Computed values

polar orthorhombic (Pca21) ZrO2 with Y on 18.8% of the cation sites and compensating vacancies on 4.69% of the O sites, stress-free, one quasi-random Zr26Y6O61 cell; PBEsol (remark: the polar phase is strongly distorted; a more distorted form of the stress-free polar phase is lower); mean static permittivity (at fixed strain) 30.2; mean optical permittivity 5.22; static permittivity along the long axis a (at fixed strain) 24.1; static permittivity along b (at fixed strain) 28.3; static permittivity along the polar axis c (at fixed strain) 38.2